Calculated properties

crystal & symmetry & functional & result \\
\hline
Au$_{4}$Ba$_{2}$Bi$_{3}$In & #115 & r2SCAN+rVV10 & states at the Fermi level 0.33 per eV per atom \\
Al$_{5}$FeTi & #123 & r2SCAN meta-GGA & volume 15.3 Å³ per atom \\
AgAl$_{4}$Ga$_{3}$ & #44 & r2SCAN meta-GGA & mean Bader basin volume (Ag) 22.2 Å³; mean Bader basin volume (Ga) 20.5 Å³; mean Bader basin volume (Al) 13.9 Å³ \\
C12H12IN3O & P-1 & r2SCAN+rVV10 & calculated least direct gap with spin-orbit coupling 3.06 eV \\
AlMgPd$_{5}$ & #123 & r2SCAN meta-GGA & reflectance (450 nm) 54 %; reflectance (550 nm) 57 %; reflectance (633 nm) 56 %; reflectance (650 nm) 56 % \\
Ir4GaAl3 & P4/mmm & r2SCAN meta-GGA & bulk modulus 251 GPa \\
CaMgPd & #62 & r2SCAN meta-GGA & field gradient Vzz (Ca) 1.38 ×10²¹ V/m²; field gradient's asymmetry (Ca) 0.01; quadrupole coupling size (Ca) 1.36 MHz; highest NQR line (Ca) 0.292 MHz; field gradient Vzz (Mg) -0.32 ×10²¹ V/m²; field gradient's asymmetry (Mg) 0.03 \\
AgIn$_{3}$Sr & #107 & r2SCAN meta-GGA & absorption of a small sphere in water (400 to 700 nm) 14 μm²/μm³; absorption of a small sphere in water (700 to 1350 nm) 5.8 μm²/μm³ \\
AuF$_{6}$Zr & #2 & HSE06 hybrid DFT & sizes of the largest moments within atomic spheres (Au) 0.65 μB \\
Sc4Sb3Te & Cmmm & r2SCAN+rVV10 & shear modulus 44.1 GPa; Young's modulus 110 GPa; Poisson ratio 0.25; density 5.56 g/cm³; hydrostatic bulk modulus 72.3 GPa; universal anisotropy index 0.93 \\
YGa3 & R-3m & r2SCAN meta-GGA & states at the Fermi level 0.30 per eV per atom \\
Br$_{4}$CsInMn & #11 & HSE06 hybrid DFT & calculated least direct gap 3.47 eV \\
AgZnFeF6 & P-31c & r2SCAN+U & energy above hull 31 meV/atom; density 4.60 g/cm³ \\
InMgScZr & #47 & r2SCAN meta-GGA & mean Bader basin volume (Sc) 14.3 Å³; mean Bader basin volume (Mg) 9.3 Å³; mean Bader basin volume (Zr) 28.0 Å³; mean Bader basin volume (In) 37.1 Å³ \\
K$_{3}$Na$_{2}$O$_{6}$Re & #12 & r2SCAN + SOC & r2SCAN gap with the coupling 2.62 eV \\
La$_{4}$P$_{2}$Te & #166 & r2SCAN+rVV10 & net moment 0.32 μB per atom \\
Na2SmTbSe4 & P2/m & r2SCAN+rVV10 & mean electron mass 0.52 electron masses \\
Cr$_{8}$Cu$_{3}$MgSe$_{16}$ & #160 & r2SCAN meta-GGA & states at the Fermi level per eV per atom of its element (Cu 3d) 0.44; states at the Fermi level per eV per atom of its element (Cr 3d) 0.22; states at the Fermi level per eV per atom of its element (Se 4p) 0.41 \\
O$_{4}$Rb$_{4}$Rh & #87 & r2SCAN shifted to the HSE06 gap & calculated onset above band gap 0.04 eV; onset of direct absorption at 10 per μm 3.15 eV; direct absorption at 589 nm 0.00 per μm; efficiency of an ideal solar cell 0.5 μm thick by direct absorption 4.0 % \\
O$_{9}$P$_{2}$VZn$_{2}$ & #108 & r2SCAN+U shifted to the HSE06 gap & refractive index at 589 nm (across c) 1.66; refractive index at 589 nm (along c) 1.75 \\
N$_{2}$RaSi & #64 & r2SCAN meta-GGA & mean electron mass 0.31 electron masses \\
Hf2ON2 & P1 & r2SCAN meta-GGA & elastic constant (C45) 6.9 GPa; elastic constant (C46) -1.1 GPa; elastic constant (C56) -0.8 GPa \\
h-BN-type magnesium oxide & - & r2SCAN meta-GGA & mean Bader basin volume (Mg) 4.8 Å³; mean Bader basin volume (O) 17.2 Å³ \\
Tl2CaCeSe4 & P2/m & r2SCAN+rVV10 & distance to the next valence band 0.63 eV \\